First-principles data

## amorphous InGaZnO4 (cooled at 270 K/ps), In atom (neighbours O at 2.09, 2.09, 2.11, 2.18 and 2.24 Å; nearest metal In at 3.10 Å; 7.96 Å from the defect) at an O vacancy holding one H (charge 0; as H on metal; the missing O was bonded to 2 In, 1 Ga and 1 Zn; nearest metals Ga at 1.8 Å, Zn at 1.8 Å, In at 2.3 Å, In at 3.5 Å and In at 3.6 Å)
HSE06 on r²SCAN geometries results
remark: not checked against measurements; a learned potential made the glass; this method's Ga and In couplings were 30 to 70% too small in two measured radicals; the isotropic part lacks core polarization; this form is never the stable one in HSE06
isotropic ¹¹⁵In hyperfine coupling: 38.8 MHz
principal ¹¹⁵In hyperfine value (smallest in size): 36.7 MHz
principal ¹¹⁵In hyperfine value (middle in size): 36.9 MHz
principal ¹¹⁵In hyperfine value (largest in size): 42.9 MHz